formula  case  theory  remark  (0/-1) charge transition level above the VBM of In0.5Ga0.5As [eV]  (0/-2) charge transition level above the VBM of In0.5Ga0.5As [eV]
In on Al's site near the interface of Al2O3 on As-terminated In0.5Ga0.5As(001)  interface 1 (upper In0.5Ga0.5As(001), As-terminated, against Al2O3) + 5.1 Å into a-Al2O3, site with 5 bonded O  r²SCAN  one site in one model; one charge is only metastable; the glass itself may hold the carrier; includes a wider rearrangement of the stack; not converged with the cell's size; the same calculation in HSE06 missed its lab check  0.92  0.56